First-principles data

ωB97M-V//ωB97X-D3(BJ) predicts that the product complex (PC) for the ligand exchange Pt(CH$_2$CHCH$_2$)$_2$(g) + GeH$_4$(g) → PtH(CH$_2$CHCH$_2$)(g) + GeH$_3$CH$_2$CHCH$_2$(g) (singlet) (remark: not checked against measurements) has a relative enthalpy ΔH at 298 K (isolated reactants taken as zero) of -40.6 kJ/mol.

PW6B95-D3(BJ)//ωB97X-D3(BJ) predicts that the reactant complex of the gas-phase ligand exchange MoCp(CO)2(NO) + Al(CH3)3 → Mo(CH3)(CO)2(NO) + Al(CH3)2Cp (singlet) (remark: not checked against measurements) has a relative enthalpy ΔH at 298 K (isolated reactants taken as zero) of -47.6 kJ/mol.